{"compound": "InGaZnO4 (amorphous)", "system": "O atom (bonded to 1 In, 1 Ga and 1 Zn; 2.94 Å from the defect) at an O vacancy (charge +2; the missing O was bonded to 2 In, 1 Ga and 1 Zn; nearest metals In at 2.3 Å, In at 2.3 Å, Zn at 2.5 Å, Ga at 2.9 Å and Ga at 3.2 Å)", "method": "DFT (r2SCAN)", "remark": "not checked against measurements; a learned potential made the glass; without the cell's charged background, about 0.2 eV higher per unit of positive charge; with the core hole its sign may differ", "initial-state O 1s binding energy relative to the average for oxygen in the defect-free film [eV]": 0.65, "initial-state ΔBE(O 1s) vs. the same atom without the defect [eV]": 0.49}